Simulation summary

compound & space group & case & functional & remark & result \\
\hline
Ge$_{2}$O$_{3}$ & - & $\mathrm{Se_{O}}$ defect in a sheet, 1 in 18 & revTPSS & doubtful & electron affinity 2.50 eV \\
NiBi$_{2}$ & Pa$\bar{3}$, No. 205 & - & PBEsol+DMFT & - & largest lasting moment of a d shell in the paramagnet 0.039 μB; largest instantaneous moment of a d shell 0.970 μB \\
LaPdNiGe$_{2}$ & P4/nmm, No. 129 & (100) facet, 6.3 Å film & optB86b-vdW & - & work function 3.96 eV \\
Ir$_{3}$B$_{2}$ & Fdd2, No. 43 & neutral $\mathrm{V_{Ir}}$ defect (site 1 of 2), 30-atom cell, B-rich & GGA-PBEsol & - & formation energy 1.53 eV \\
Pd5InSe & P4/mmm & Sc substituting for In, 1 in 4 & r2SCAN meta-GGA & - & lattice constant a 4.048 Å; lattice constant c 7.056 Å; mean distance from the doped site to its 12 nearest neighbours 2.816 Å; change in volume per atom -0.133 % \\
Ca$_{2}$MgAsBi & Cmc2$_{1}$, No. 36 & - & AK13 & - & mean electron effective mass 0.43 m_e \\
magnesium germanium nitride (MgGeN$_{2}$) & P2$_{1}$/c, No. 14 & (010) facet, 9.8 Å film & GGA-PBEsol & - & surface energy 1.50 J/m2 \\
B$_{4}$P$_{2}$AsSb & R3m, No. 160 & neutral $\mathrm{V_{Sb}}$ defect, 72-atom cell & r2SCAN meta-GGA & - & mean outward shift of the defect site's first shell of neighbours -0.335 Å; largest shift of a host atom 0.691 Å \\
NaAlSe$_{2}$ & I$\bar{4}$2d, No. 122 & - & PET-OMat-S (machine-learned potential) & - & bulk modulus 29 GPa \\
Zr$_{3}$Fe$_{2}$Ir & P4/mmm, No. 123 & - & GGA-PBEsol & - & bulk modulus 175 GPa \\
BaPtAuAs2 & Cmme & Sr substituting for Ba, 1 in 6 & r2SCAN meta-GGA & - & substitution energy 0.16 eV \\
GeTiTe$_{3}$ & R$\bar{3}$, No. 148 & - & DFT-LDA & - & density of states within about 0.2 eV of the Fermi level 0.574 states/eV per atom; largest spin moment on one atom 0.000 μB \\